CoNiAs2 in P-3m1, trigonal, (11-20) face, d_slab = 3.6 Å; r2SCAN; theoretical E_gap: 0.00 eV
zinc-blende indium bismuthide, (110) face, d_slab = 7.1 Å; PBEsol; mean NN distance: 2.904 Å; slab thickness d between the centres of the outermost atoms: 5.312 Å; minimum nearest-neighbour distance: 2.901 Å
Ta2O5 in Cmmm, N substituting for O (site 1 of 3), 20% N; WC; cell spin magnetic moment: 1 Bohr magnetons; highest spin magnetic moment among all atomic sites: 0.674 Bohr magnetons
BaCr2As2 in I4/mmm, tetragonal, (101) face, d_slab = 11.5 Å; LDA (remark: not the ground state); net magnetization: 1.00 μB per atom